Simulation summary

Crystal	Symmetry	Functional	Result
TlBiO3	R3c	HSE06 hybrid DFT	formation energy per atom -0.8 eV/atom
Ba2CeS4	Pbam	HSE06 hybrid DFT	computed E_gap 2.3 eV
SrCa2Pt2Zn2P4	P-3m1	r2SCAN meta-GGA	compression modulus 88 GPa
Pb7Mn2Si6O21	P-1	r2SCAN meta-GGA	volume per atom 15 Å³/atom
Ti2V5C4N3	R-3m	r2SCAN meta-GGA	modulus of elasticity in shear 213 GPa; Young modulus 520 GPa
(100) HfGe4S6 surface	P-1	r2SCAN+rVV10	IP 5.2 eV
(0001) MgRhGa surface	P-3m1	r2SCAN meta-GGA	vacuum work function 3.3 eV
Hg4PbBi3	I4/mmm	r2SCAN meta-GGA	crystal density 12.16 g/cm3; atomization energy per atom 1.29 eV/atom; DOS at the Fermi level 0.506 per eV per atom
Nd2BiO2	I4/mmm	DFT (PBEsol)	formation energy per atom -2.6 eV/atom
ZrW2N4	Cc	fully quasi-harmonic phonons in HSE06 (with r2SCAN's k-mesh correction)	directionally averaged coefficient of linear thermal expansion at 300 K from HSE06 within the full quasiharmonic approximation 3.4 ppm/K
(11-20) Zn2GaO2N surface	R3m	r2SCAN meta-GGA	γ_surf 1.4 J/m²
CuAgP4	P2_1/c	DFT (PBEsol)	compression modulus 90 GPa